Calculations on monoclinic CdMnO8Pa2 (No. 5) with r2SCAN shifted to the HSE06 gap yield a direct absorption onset at α = 1 μm⁻¹ of 3.14 eV, a calculated onset–gap separation (E_onset − E_gap) of 0.10 eV, a direct absorption onset at α = 10 μm⁻¹ of 3.71 eV, a linear absorption coefficient (direct transitions, 589 nm) of 0.00 per μm and an ideal PCE at 0.5 μm absorber thickness (direct transitions only) of 3.0 %. Calculations on monoclinic C10H20N2NiS4 (No. 14) with r2SCAN+rVV10 shifted to the HSE06 gap yield a direct absorption onset at α = 1 μm⁻¹ of 3.51 eV, a calculated onset–gap separation (E_onset − E_gap) of 0.01 eV, a direct absorption onset at α = 10 μm⁻¹ of 4.14 eV, a linear absorption coefficient (direct transitions, 589 nm) of 0.00 per μm and an ideal PCE at 0.5 μm absorber thickness (direct transitions only) of 1.0 %. With r2SCAN shifted to the HSE06 gap, we obtain for Cs3HgZn2F9 (P-3m1) a direct absorption onset at α = 1 μm⁻¹ of 5.15 eV, a calculated onset–gap separation (E_onset − E_gap) of 0.95 eV, a direct absorption onset at α = 10 μm⁻¹ of 5.73 eV, a linear absorption coefficient (direct transitions, 589 nm) of 0.00 per μm and an ideal PCE at 0.5 μm absorber thickness (direct transitions only) of 0.0 %. Calculations on orthorhombic strontium pyrotantalate (Sr2Ta2O7) (No. 36) with r2SCAN shifted to the HSE06 gap yield a direct absorption onset at α = 1 μm⁻¹ of 5.15 eV, a calculated onset–gap separation (E_onset − E_gap) of 0.66 eV, a direct absorption onset at α = 10 μm⁻¹ of 5.51 eV, a linear absorption coefficient (direct transitions, 589 nm) of 0.00 per μm and an ideal PCE at 0.5 μm absorber thickness (direct transitions only) of 0.0 %. With r2SCAN shifted to the HSE06 gap, we obtain for monoclinic O9P2Sr2Ti (No. 9) a direct absorption onset at α = 1 μm⁻¹ of 4.55 eV, a calculated onset–gap separation (E_onset − E_gap) of 0.02 eV, a direct absorption onset at α = 10 μm⁻¹ of 4.88 eV, a linear absorption coefficient (direct transitions, 589 nm) of 0.00 per μm and an ideal PCE at 0.5 μm absorber thickness (direct transitions only) of 0.0 %. Calculations on monoclinic C7H17NaO10 (No. 4) with r2SCAN+rVV10 shifted to the HSE06 gap yield a direct absorption onset at α = 1 μm⁻¹ of 6.60 eV, a calculated onset–gap separation (E_onset − E_gap) of 0.07 eV, a direct absorption onset at α = 10 μm⁻¹ of 7.87 eV, a linear absorption coefficient (direct transitions, 589 nm) of 0.00 per μm and an ideal PCE at 0.5 μm absorber thickness (direct transitions only) of 0.0 %. Calculations on orthorhombic C5H6Br2N2O2 (No. 62) with r2SCAN+rVV10 shifted to the HSE06 gap yield a direct absorption onset at α = 1 μm⁻¹ of 5.00 eV, a calculated onset–gap separation (E_onset − E_gap) of 0.71 eV, a direct absorption onset at α = 10 μm⁻¹ of 5.13 eV, a linear absorption coefficient (direct transitions, 589 nm) of 0.00 per μm and an ideal PCE at 0.5 μm absorber thickness (direct transitions only) of 0.0 %. With r2SCAN+rVV10 shifted to the HSE06 gap, we obtain for BeIBr (Ima2) a direct absorption onset at α = 1 μm⁻¹ of 5.83 eV, a calculated onset–gap separation (E_onset − E_gap) of 0.32 eV, a direct absorption onset at α = 10 μm⁻¹ of 6.20 eV, a linear absorption coefficient (direct transitions, 589 nm) of 0.00 per μm and an ideal PCE at 0.5 μm absorber thickness (direct transitions only) of 0.0 %. With r2SCAN+rVV10 shifted to the HSE06 gap, we obtain for C12H11IN2O (P-1) a direct absorption onset at α = 1 μm⁻¹ of 4.04 eV, a calculated onset–gap separation (E_onset − E_gap) of 0.09 eV, a direct absorption onset at α = 10 μm⁻¹ of 4.07 eV, a linear absorption coefficient (direct transitions, 589 nm) of 0.00 per μm and an ideal PCE at 0.5 μm absorber thickness (direct transitions only) of 0.0 %. Calculations on rhombohedral Cl6K3MgNa (No. 167) with r2SCAN+rVV10 shifted to the HSE06 gap yield a direct absorption onset at α = 1 μm⁻¹ of 6.72 eV, a calculated onset–gap separation (E_onset − E_gap) of 0.08 eV, a direct absorption onset at α = 10 μm⁻¹ of 7.39 eV, a linear absorption coefficient (direct transitions, 589 nm) of 0.00 per μm and an ideal PCE at 0.5 μm absorber thickness (direct transitions only) of 0.0 %. Calculations on monoclinic rubidium metaphosphate (RbPO3) (No. 14) with r2SCAN shifted to the HSE06 gap yield a direct absorption onset at α = 1 μm⁻¹ of 7.75 eV, a calculated onset–gap separation (E_onset − E_gap) of 0.61 eV, a direct absorption onset at α = 10 μm⁻¹ of 8.98 eV, a linear absorption coefficient (direct transitions, 589 nm) of 0.00 per μm and an ideal PCE at 0.5 μm absorber thickness (direct transitions only) of 0.0 %. With r2SCAN+rVV10 shifted to the HSE06 gap, we obtain for triclinic C30H30N2O16Tm2 (No. 2) (remark: 4f levels left out) a direct absorption onset at α = 1 μm⁻¹ of 4.42 eV, a calculated onset–gap separation (E_onset − E_gap) of 0.01 eV, a direct absorption onset at α = 10 μm⁻¹ of 4.76 eV, a linear absorption coefficient (direct transitions, 589 nm) of 0.00 per μm and an ideal PCE at 0.5 μm absorber thickness (direct transitions only) of 0.0 %. With r2SCAN+U shifted to the HSE06 gap, we obtain for triclinic BaC2CoO6 (No. 2) a direct absorption onset at α = 1 μm⁻¹ of 4.92 eV, a calculated onset–gap separation (E_onset − E_gap) of 0.14 eV, a direct absorption onset at α = 10 μm⁻¹ of 6.60 eV, a linear absorption coefficient (direct transitions, 589 nm) of 0.00 per μm and an ideal PCE at 0.5 μm absorber thickness (direct transitions only) of 0.0 %. With r2SCAN+rVV10 shifted to the HSE06 gap, we obtain for triclinic C24H30N6O6S2 (No. 2) a direct absorption onset at α = 1 μm⁻¹ of 2.85 eV, a calculated onset–gap separation (E_onset − E_gap) of 0.00 eV, a direct absorption onset at α = 10 μm⁻¹ of 2.93 eV, a linear absorption coefficient (direct transitions, 589 nm) of 0.00 per μm and an ideal PCE at 0.5 μm absorber thickness (direct transitions only) of 3.6 %. With r2SCAN shifted to the HSE06 gap, we obtain for rhombohedral B4Ga3LaO12 (No. 155) a direct absorption onset at α = 1 μm⁻¹ of 6.96 eV, a calculated onset–gap separation (E_onset − E_gap) of 0.36 eV, a direct absorption onset at α = 10 μm⁻¹ of 7.47 eV, a linear absorption coefficient (direct transitions, 589 nm) of 0.00 per μm and an ideal PCE at 0.5 μm absorber thickness (direct transitions only) of 0.0 %. With r2SCAN+U+rVV10 shifted to the HSE06 gap, we obtain for monoclinic Cl5KMnZn (No. 15) a direct absorption onset at α = 1 μm⁻¹ of 5.41 eV, a calculated onset–gap separation (E_onset − E_gap) of 0.36 eV, a direct absorption onset at α = 10 μm⁻¹ of 5.64 eV, a linear absorption coefficient (direct transitions, 589 nm) of 0.00 per μm and an ideal PCE at 0.5 μm absorber thickness (direct transitions only) of 0.0 %.